DFT results

We ran SCAN+rVV10 on Al2ScSi2 (space group P-3m1, trigonal) (remark: doubtful: it includes the strain energy of another functional's geometry) and found that its formation energy per atom is -0.33 eV/atom.
When Pd2ScY (space group Fm-3m, cubic) is calculated with HSE06 (remark: doubtful: it includes the strain energy of another functional's geometry), the formation energy per atom is -1.01 eV/atom.
We ran rev-vdW-DF2 on Te2O3F2 (space group P-1, triclinic) and found that its formation energy per atom is -1.57 eV/atom.
When ZrHf2SeTe5 (space group P3m1, trigonal) is calculated with rVV10, the formation energy per atom is -0.87 eV/atom.
When RuSc6Ge2 (space group P-62m, hexagonal) is calculated with HSE06 (remark: doubtful: it includes the strain energy of another functional's geometry), the formation energy per atom is -0.73 eV/atom.
When TiVC (space group I41md) is calculated with PET-OMat-S (machine-learned potential), the formation energy per atom is -0.55 eV/atom.
When MgPd5Al4 (space group P4/mmm) is calculated with MS-PBEl (remark: doubtful: it includes the strain energy of another functional's geometry), the formation energy per atom is -0.96 eV/atom.
When YFe4Si2 (space group P42/mnm) is calculated with MS-B86bl (remark: doubtful: it includes the strain energy of another functional's geometry), the formation energy per atom is -0.36 eV/atom.
When PbB2O3F2 (space group P31m) is calculated with rev-vdW-DF2, the formation energy per atom is -2.55 eV/atom.
When CuCo2Sc4 (space group R-3m, rhombohedral) is calculated with PET-OMat-S (machine-learned potential), the formation energy per atom is -0.25 eV/atom.
We ran vdW-DF on SnPdZr (space group P6_3/mmc, hexagonal) (remark: doubtful: it includes the strain energy of another functional's geometry) and found that its formation energy per atom is -0.52 eV/atom.
We ran rMS-RPBEl on ordered In0.2Al0.8As0.4Sb0.6 (space group Cm, monoclinic) (remark: doubtful: it includes the strain energy of another functional's geometry) and found that its formation energy per atom is -0.26 eV/atom.